First-principles data

Q: What does r2SCAN+U+rVV10 give for CsCuMn2Cl8 (space group P-3)?
A: The mh* (ab plane) is 2.7 m_e and the hole mass parallel to the c-axis is 4.5 m_e.

Task: estimate the r2SCAN meta-GGA result for MgTe6O13 (space group R-3).
Answer: mh* (ab plane) 4.3 m_e and hole mass parallel to the c-axis 9.3 m_e

Task: estimate the r2SCAN meta-GGA result for MgGa2S4 (space group I-42m).
Answer: mh* (ab plane) 0.85 m_e and hole mass parallel to the c-axis 4.8 m_e

Q: What does r2SCAN meta-GGA give for Cs2(O2)F6 (space group P1)?
A: The hole eff. mass (b direction) is 0.65 m_e.

Q: What does r2SCAN+rVV10 give for K4P2S6 (space group P2_1/c)?
A: The hole mass parallel to the c-axis is 2.7 m_e, the hole eff. mass (b direction) is 8.4 m_e and the a-axis hole mass mh,a is 26 m_e.

Q: What does r2SCAN+rVV10 give for C11H7Br2N5O6 (space group P-1)?
A: The m* of holes at 2° from the a-axis is 1.7 m_e and the hole effective mass at 6° from the normal to the ab plane is 22 m_e.

Q: What does r2SCAN+rVV10 give for ordered Ba0.5Sr0.5Te2 (space group P4/nbm)?
A: The mh* (ab plane) is 0.29 m_e and the hole mass parallel to the c-axis is 1.8 m_e.

Task: estimate the r2SCAN meta-GGA result for NaZnAsO4 (space group P6_3).
Answer: mh* (ab plane) 28 m_e and hole mass parallel to the c-axis 3.8 m_e

Task: estimate the r2SCAN meta-GGA result for FrAgF4 (space group Immm).
Answer: a-axis hole mass mh,a 2.3 m_e and hole eff. mass (b direction) 2.6 m_e

Q: What does r2SCAN+rVV10 give for CsCdBr2F (space group P4/mmm)?
A: The mh* (ab plane) is 0.46 m_e and the hole mass parallel to the c-axis is 30 m_e.

Q: What does r2SCAN+rVV10 give for KGdSiSe4 (space group P2_1)?
A: The hole eff. mass (b direction) is 0.33 m_e, the effective hole mass along a direction tilted 6° from the normal to the b–c plane is 4.6 m_e and the mh at 6° to [001] is 9.6 m_e.

Task: estimate the r2SCAN meta-GGA result for Ba3Cu2F12 (space group Pnnm).
Answer: hole eff. mass (b direction) 20 m_e